Calculated properties

## triclinic As2Te2S (P-1)
HSE06 + spin-orbit coupling results
undoped conductivity over relaxation time (best conducting, 600 K): 0.015 ×10¹⁸ per Ω m s
undoped conductivity over relaxation time (best conducting, 900 K): 0.31 ×10¹⁸ per Ω m s
undoped conductivity over relaxation time (second, 600 K): 0.0043 ×10¹⁸ per Ω m s
undoped conductivity over relaxation time (second, 900 K): 0.070 ×10¹⁸ per Ω m s
undoped conductivity over relaxation time (third, 600 K): 0.0016 ×10¹⁸ per Ω m s
undoped conductivity over relaxation time (third, 900 K): 0.027 ×10¹⁸ per Ω m s

## tetragonal Ba8Bi4OF2 (I4/mmm)
r2SCAN + spin-orbit coupling results
remark: The undoped crystal's own electrons and holes change the coefficient by 10 μV/K or more up to 10¹⁹ per cm³ at 300 K, up to 10¹⁹ at 600 K and up to 10²⁰ at 900 K, and the second set's often at heavier doping and lower temperature too. Those values hang on the gap, and on giving electrons and holes the same relaxation time. r2SCAN usually makes a gap too narrow. HSE06 gives these bands a gap of 0.38 eV
undoped conductivity over relaxation time (a, 300 K): 1.2 ×10¹⁸ per Ω m s
undoped conductivity over relaxation time (a, 600 K): 3.2 ×10¹⁸ per Ω m s
undoped conductivity over relaxation time (a, 900 K): 5.4 ×10¹⁸ per Ω m s

## anticotunnite Mg2Si
r2SCAN + spin-orbit coupling results
remark: The undoped crystal's own electrons and holes change the coefficient by 10 μV/K or more up to 10²¹ per cm³ at 300 K, up to 10²¹ at 600 K and up to 10²¹ at 900 K, and the second set's often at heavier doping and lower temperature too. Those values hang on the overlap, and on giving electrons and holes the same relaxation time. r2SCAN can close a real gap
undoped conductivity over relaxation time (300 K): 100 ×10¹⁸ per Ω m s
undoped conductivity over relaxation time (600 K): 100 ×10¹⁸ per Ω m s
undoped conductivity over relaxation time (900 K): 110 ×10¹⁸ per Ω m s

## orthorhombic BaBi2Se4 (Cmcm)
HSE06 + spin-orbit coupling results
undoped conductivity over relaxation time (c, 300 K): 0.00060 ×10¹⁸ per Ω m s
undoped conductivity over relaxation time (c, 600 K): 0.089 ×10¹⁸ per Ω m s
undoped conductivity over relaxation time (c, 900 K): 0.56 ×10¹⁸ per Ω m s

## AgHg2InTe4 (I-42m)
r2SCAN + spin-orbit coupling results
remark: The undoped crystal's own electrons and holes change the coefficient by 10 μV/K or more up to 10¹⁹ per cm³ at 300 K, up to 10¹⁹ at 600 K and up to 10²⁰ at 900 K, and the second set's often at heavier doping and lower temperature too. Those values, of which some even have their sign reversed, hang on the gap, and on giving electrons and holes the same relaxation time. r2SCAN usually makes a gap too narrow. HSE06 gives these bands a gap of 0.25 eV
undoped conductivity over relaxation time (300 K): 0.43 ×10¹⁸ per Ω m s
undoped conductivity over relaxation time (600 K): 1.2 ×10¹⁸ per Ω m s
undoped conductivity over relaxation time (900 K): 2.2 ×10¹⁸ per Ω m s

## hexagonal YNbN2 (P6_3/mmc)
HSE06 + spin-orbit coupling results
undoped conductivity over relaxation time (a, 300 K): 0.0027 ×10¹⁸ per Ω m s
undoped conductivity over relaxation time (a, 600 K): 0.21 ×10¹⁸ per Ω m s
undoped conductivity over relaxation time (a, 900 K): 1.1 ×10¹⁸ per Ω m s
undoped conductivity over relaxation time (c, 300 K): 0.0013 ×10¹⁸ per Ω m s
undoped conductivity over relaxation time (c, 600 K): 0.11 ×10¹⁸ per Ω m s
undoped conductivity over relaxation time (c, 900 K): 0.64 ×10¹⁸ per Ω m s

## Ca3Ga2As4 (Pnnm)
HSE06 + spin-orbit coupling results
undoped conductivity over relaxation time (a, 600 K): 0.0013 ×10¹⁸ per Ω m s
undoped conductivity over relaxation time (a, 900 K): 0.028 ×10¹⁸ per Ω m s
undoped conductivity over relaxation time (b, 600 K): 0.00062 ×10¹⁸ per Ω m s
undoped conductivity over relaxation time (b, 900 K): 0.015 ×10¹⁸ per Ω m s
undoped conductivity over relaxation time (c, 600 K): 0.0017 ×10¹⁸ per Ω m s
undoped conductivity over relaxation time (c, 900 K): 0.055 ×10¹⁸ per Ω m s

## monoclinic Ba2Mg2As3 (C2/m)
r2SCAN + spin-orbit coupling results
remark: The undoped crystal's own electrons and holes change the coefficient by 10 μV/K or more up to 10¹⁸ per cm³ at 600 K and up to 10¹⁹ at 900 K, and the second set's often at heavier doping and lower temperature too. Those values hang on the gap, and on giving electrons and holes the same relaxation time. r2SCAN usually makes a gap too narrow. HSE06 gives these bands a gap of 0.89 eV
undoped conductivity over relaxation time (best conducting, 300 K): 7.1e-05 ×10¹⁸ per Ω m s
undoped conductivity over relaxation time (best conducting, 600 K): 0.054 ×10¹⁸ per Ω m s
undoped conductivity over relaxation time (best conducting, 900 K): 0.56 ×10¹⁸ per Ω m s
undoped conductivity over relaxation time (second, 300 K): 3.1e-05 ×10¹⁸ per Ω m s
undoped conductivity over relaxation time (second, 600 K): 0.021 ×10¹⁸ per Ω m s
undoped conductivity over relaxation time (second, 900 K): 0.19 ×10¹⁸ per Ω m s

## tetragonal ordered Mg0.25Hg0.25Zn0.5Se (I-42m)
r2SCAN + spin-orbit coupling results
undoped conductivity over relaxation time (a, 900 K): 0.0010 ×10¹⁸ per Ω m s
undoped conductivity over relaxation time (c, 900 K): 0.00093 ×10¹⁸ per Ω m s

## trigonal MgBe2P2 (P-3m1)
HSE06 + spin-orbit coupling results
undoped conductivity over relaxation time (600 K): 2.3e-05 ×10¹⁸ per Ω m s
undoped conductivity over relaxation time (900 K): 0.0028 ×10¹⁸ per Ω m s

## monoclinic ordered Sr3Sb0.5P1.5 (P2_1/m)
HSE06 + spin-orbit coupling results
undoped conductivity over relaxation time (900 K): 0.0027 ×10¹⁸ per Ω m s

## hexagonal NaNbSe2 (P6_3/mmc)
HSE06 + spin-orbit coupling results
undoped conductivity over relaxation time (a, 600 K): 0.00074 ×10¹⁸ per Ω m s
undoped conductivity over relaxation time (a, 900 K): 0.035 ×10¹⁸ per Ω m s
undoped conductivity over relaxation time (c, 600 K): 0.00094 ×10¹⁸ per Ω m s
undoped conductivity over relaxation time (c, 900 K): 0.039 ×10¹⁸ per Ω m s

## orthorhombic Ca3AlAs3 (Pnma)
HSE06 + spin-orbit coupling results
undoped conductivity over relaxation time (a, 600 K): 1e-05 ×10¹⁸ per Ω m s
undoped conductivity over relaxation time (a, 900 K): 0.0012 ×10¹⁸ per Ω m s
undoped conductivity over relaxation time (b, 600 K): 3.6e-05 ×10¹⁸ per Ω m s
undoped conductivity over relaxation time (b, 900 K): 0.0046 ×10¹⁸ per Ω m s
undoped conductivity over relaxation time (c, 600 K): 8.5e-06 ×10¹⁸ per Ω m s
undoped conductivity over relaxation time (c, 900 K): 0.00085 ×10¹⁸ per Ω m s

## RbAuBr3 (C2/m)
r2SCAN + spin-orbit coupling results
remark: The undoped crystal's own electrons and holes change the coefficient by 10 μV/K or more up to 10¹⁹ per cm³ at 600 K and up to 10²⁰ at 900 K, and the second set's often at heavier doping and lower temperature too. Those values, of which some even have their sign reversed, hang on the gap, and on giving electrons and holes the same relaxation time. r2SCAN usually makes a gap too narrow. HSE06 gives these bands a gap of 0.76 eV
undoped conductivity over relaxation time (third, 300 K): 0.00020 ×10¹⁸ per Ω m s
undoped conductivity over relaxation time (third, 600 K): 0.022 ×10¹⁸ per Ω m s
undoped conductivity over relaxation time (third, 900 K): 0.13 ×10¹⁸ per Ω m s

## monoclinic CsCu2Sc3Te6 (C2/m)
HSE06 + spin-orbit coupling results
undoped conductivity over relaxation time (best conducting, 300 K): 0.00034 ×10¹⁸ per Ω m s
undoped conductivity over relaxation time (best conducting, 600 K): 0.094 ×10¹⁸ per Ω m s
undoped conductivity over relaxation time (best conducting, 900 K): 0.76 ×10¹⁸ per Ω m s
undoped conductivity over relaxation time (second, 300 K): 0.00023 ×10¹⁸ per Ω m s
undoped conductivity over relaxation time (second, 600 K): 0.061 ×10¹⁸ per Ω m s
undoped conductivity over relaxation time (second, 900 K): 0.48 ×10¹⁸ per Ω m s

## tetragonal Ag2BeSnSe4 (I-4)
HSE06 + spin-orbit coupling results
undoped conductivity over relaxation time (a, 900 K): 0.00099 ×10¹⁸ per Ω m s
undoped conductivity over relaxation time (c, 900 K): 0.00097 ×10¹⁸ per Ω m s

## orthorhombic SrCaZnAsP (Cmc2_1)
HSE06 + spin-orbit coupling results
undoped conductivity over relaxation time (a, 900 K): 0.0017 ×10¹⁸ per Ω m s
undoped conductivity over relaxation time (b, 900 K): 0.00040 ×10¹⁸ per Ω m s
undoped conductivity over relaxation time (c, 900 K): 0.00067 ×10¹⁸ per Ω m s

## naldrettite (Pd2Sb)
HSE06 + spin-orbit coupling results
undoped conductivity over relaxation time (300 K): 210 ×10¹⁸ per Ω m s
undoped conductivity over relaxation time (600 K): 210 ×10¹⁸ per Ω m s
undoped conductivity over relaxation time (900 K): 210 ×10¹⁸ per Ω m s

## tetragonal ordered Cd0.5Zn0.5GeP2 (I-4)
HSE06 + spin-orbit coupling results
undoped conductivity over relaxation time (900 K): 9.3e-05 ×10¹⁸ per Ω m s

## triclinic TeS (P1)
HSE06 + spin-orbit coupling results
undoped conductivity over relaxation time (600 K): 1.4e-05 ×10¹⁸ per Ω m s
undoped conductivity over relaxation time (900 K): 0.0021 ×10¹⁸ per Ω m s

## rhombohedral TlLuS2 (R-3m)
HSE06 + spin-orbit coupling results
undoped conductivity over relaxation time (900 K): 0.00038 ×10¹⁸ per Ω m s

## monoclinic KNdPdO3 (C2/m)
r2SCAN + spin-orbit coupling results
remark: The undoped crystal's own electrons and holes change the coefficient by 10 μV/K or more up to 10¹⁸ per cm³ at 600 K and up to 10²⁰ at 900 K, and the second set's often at heavier doping and lower temperature too. Those values, of which some even have their sign reversed, hang on the gap, and on giving electrons and holes the same relaxation time. r2SCAN usually makes a gap too narrow. In the DFT code and without spin-orbit coupling, HSE06 gives these bands a gap of 2.35 eV
undoped conductivity over relaxation time (best conducting, 600 K): 0.027 ×10¹⁸ per Ω m s
undoped conductivity over relaxation time (best conducting, 900 K): 0.67 ×10¹⁸ per Ω m s
undoped conductivity over relaxation time (second, 600 K): 0.00029 ×10¹⁸ per Ω m s
undoped conductivity over relaxation time (second, 900 K): 0.0058 ×10¹⁸ per Ω m s
undoped conductivity over relaxation time (third, 600 K): 0.00013 ×10¹⁸ per Ω m s
undoped conductivity over relaxation time (third, 900 K): 0.0029 ×10¹⁸ per Ω m s

## PrPt3B (P4mm)
r2SCAN + spin-orbit coupling results
remark: The undoped crystal's own electrons and holes change the coefficient by 10 μV/K or more up to 10²¹ per cm³ at 300 K, up to 10²¹ at 600 K and up to 10²¹ at 900 K, and the second set's often at heavier doping and lower temperature too. Those values, of which some even have their sign reversed, hang on the overlap, and on giving electrons and holes the same relaxation time. r2SCAN can close a real gap. In the DFT code and without spin-orbit coupling, HSE06 gives these bands no gap
undoped conductivity over relaxation time (300 K): 280 ×10¹⁸ per Ω m s
undoped conductivity over relaxation time (600 K): 280 ×10¹⁸ per Ω m s
undoped conductivity over relaxation time (900 K): 280 ×10¹⁸ per Ω m s

## orthorhombic MgPt3O6 (Cmmm)
HSE06 + spin-orbit coupling results
undoped conductivity over relaxation time (a, 600 K): 3e-05 ×10¹⁸ per Ω m s
undoped conductivity over relaxation time (a, 900 K): 0.0023 ×10¹⁸ per Ω m s
undoped conductivity over relaxation time (b, 600 K): 5.8e-05 ×10¹⁸ per Ω m s
undoped conductivity over relaxation time (b, 900 K): 0.0037 ×10¹⁸ per Ω m s
undoped conductivity over relaxation time (c, 600 K): 0.00063 ×10¹⁸ per Ω m s
undoped conductivity over relaxation time (c, 900 K): 0.053 ×10¹⁸ per Ω m s